PBEsol on r2SCAN geometries run on NbAl3 in I4/mmm, dissolved Sb, rich limits set by the pure elements or spontaneous vacancies, ignoring other compounds (remark: the same calculation in r2SCAN missed its lab check) finished: activation energy for Al-vacancy-mediated diffusion at equilibrium under Nb-rich conditions, referenced to the most stable site = 2.02 eV, activation energy for Al-vacancy-mediated diffusion at equilibrium under Al-rich conditions, referenced to the most stable site = 2.59 eV